orthorhombic Ca5MgGe2O2 (Imm2, No. 44) by GGA-PBEsol (remark: doubtful: the cell and its end members may not have kept one structure) → mixing energy relative to Ca3GeO and Mg3GeO in the Imma structure 9.033 meV per atom